Computed values

NiCo7Fe8 [P4/mmm, no. 123], -2% (001) biaxial strain / DFT (PBE) (remark: doubtful) / E_strain 5.562 meV atom⁻¹
BaSrTi2O6 (BST 50/50) [Cm, no. 8], +0.8% (010) biaxial strain / DFT (PBEsol) / E_strain 1.200 meV atom⁻¹ / direction-averaged in-plane stress σip (positive for tension) 2.218 GPa
Hg2ZnTe3 [C2], +2% biaxial strain in the (100) plane, other dimensions held / r2SCAN meta-GGA / E_strain 3.307 meV atom⁻¹ / direction-averaged in-plane stress σip (positive for tension) 0.799 GPa
SnS2 (stannic sulfide) [I-42d, no. 122], +2.4% (001) biaxial strain / DFT (PBE) / E_strain 0.950 meV atom⁻¹ / direction-averaged in-plane stress σip (positive for tension) 0.208 GPa
ZnHgSe2 [R3m, no. 160], +2% (0001) biaxial strain / PBEsol+D3(BJ) / E_strain 5.242 meV atom⁻¹ / direction-averaged in-plane stress σip (positive for tension) 1.721 GPa
Sn2TiS3Se3 [P3m1, no. 156], -0.8% (0001) biaxial strain / r2SCAN+D3(BJ) / E_strain 1.543 meV atom⁻¹ / direction-averaged in-plane stress σip (positive for tension) -1.215 GPa
ZnMgO2 [P3m1, no. 156], +1.5% (0001) biaxial strain / DFT (PBE) / E_strain 2.796 meV atom⁻¹ / direction-averaged in-plane stress σip (positive for tension) 2.774 GPa
ZrTi3O8 [P-4m2], +2.4% biaxial strain in the (001) plane / GFN1-xTB (tight binding) / E_strain 6.365 meV atom⁻¹ / direction-averaged in-plane stress σip (positive for tension) 3.841 GPa
TiHfN2 [P-6m2, no. 187], +2% [1-100] uniaxial strain / CHGNet 0.3.0 (machine-learned potential) / E_strain 2.112 meV atom⁻¹ / uniaxial stress (tension positive) 3.413 GPa
gamma-InSe [R3m], +1% uniaxial strain along [0001] / PET-OMat-S+D3(BJ) (machine-learned potential) / E_strain 0.263 meV atom⁻¹ / uniaxial stress (tension positive) 0.249 GPa
GeSi7 [Pmm2, no. 25], +3% shear, axes [100] and [010] / PET-OMAD-S (machine-learned potential) / E_strain 2.063 meV atom⁻¹ / shear stress τ 1.074 GPa
Sc2O2Te [I4/mmm], -2% uniaxial strain along [001] / DFT (PBE) / E_strain 2.848 meV atom⁻¹ / uniaxial stress (tension positive) -2.691 GPa
Au2In2O3S3 [C2, no. 5], +2% (100) biaxial strain, out-of-plane dimension fixed / DFT (PBEsol) / E_strain 4.488 meV atom⁻¹ / direction-averaged in-plane stress σip (positive for tension) 2.257 GPa
PtCo3Fe4 [Cmmm, no. 65], -2% [010] uniaxial strain / MACE-MPA-0 (machine-learned potential) / E_strain 1.702 meV atom⁻¹ / uniaxial stress (tension positive) -2.268 GPa
Zn5AuAgMg5 [Pm, no. 6], -0.5% (010) biaxial strain / DFT (PBEsol) / E_strain 0.169 meV atom⁻¹ / direction-averaged in-plane stress σip (positive for tension) -0.303 GPa
rock-salt stannous telluride [Fm-3m, no. 225], -1% (110) biaxial strain / PET-MAD-S 1.6 (machine-learned potential) / E_strain 1.402 meV atom⁻¹ / direction-averaged in-plane stress σip (positive for tension) -0.707 GPa
Ir2ZnB2 [I4/mmm], -3.6% biaxial strain in the (001) plane, other dimensions held / WC / E_strain 57.01 meV atom⁻¹
SnCSi6 [P-42m, no. 111], +2.25% [001] uniaxial strain / DFT (PBE) / E_strain 3.195 meV atom⁻¹ / uniaxial stress (tension positive) 2.437 GPa
Hg3Cd5Te8 [Pm, no. 6], +3% (010) biaxial strain, out-of-plane dimension fixed / PET-OMAD-S (machine-learned potential) / E_strain 16.37 meV atom⁻¹ / direction-averaged in-plane stress σip (positive for tension) 2.380 GPa
InNi2Ag3 [P-6m2, no. 187], +2% (0001) biaxial strain, out-of-plane dimension fixed / r2SCAN meta-GGA (remark: doubtful) / E_strain 8.797 meV atom⁻¹
MoW3O12 [Pmm2, no. 25], +1.5% [010] uniaxial strain / HSE06 hybrid DFT (remark: doubtful: it includes the strain energy of another functional's geometry) / E_strain 4.743 meV atom⁻¹
Ru4GeSi3 [R3], -4.5% biaxial strain in the (0001) plane / r2SCAN meta-GGA / E_strain 82.83 meV atom⁻¹ / direction-averaged in-plane stress σip (positive for tension) -23.01 GPa
Zr2SnBaO6 [Pmm2, no. 25], -1.2% (010) biaxial strain / DFT (PBE) / E_strain 3.234 meV atom⁻¹ / direction-averaged in-plane stress σip (positive for tension) -2.814 GPa
Ge3Si [P3m1, no. 156], -0.75% (0001) biaxial strain / Tersoff (force field) / E_strain 1.510 meV atom⁻¹ / direction-averaged in-plane stress σip (positive for tension) -1.484 GPa